Fe$_{2}$Ga$_{2}$S$_{5}$ [P$\bar{3}$m1, trigonal]
functional: r2SCAN+rVV10
calculated direct gap E$_{g}$^dir: 0.56 eV

half-Heusler PtSbSc [F$\bar{4}$3m, cubic]
functional: PBE
calculated direct gap E$_{g}$^dir: 0.63 eV